DFT results

Formula  Space group  System  Method  Result
InTe  -  2D sheet  HSE06  ionization potential 5.83 eV
SnGe3HfSiN8  Pm  -  PBE  mean distance from Si to its 4 nearest neighbours 1.788 Å; mean distance from Hf to its 4 nearest neighbours 2.002 Å
InBi  P4/nmm  (001) surface, 4.9 Å film  PBEsol  surface energy 0.30 J/m²
NbWS4  Cm, monoclinic  -  PBE+D3(BJ)  density of states within about 0.2 eV of the Fermi level 0.453 states/eV per atom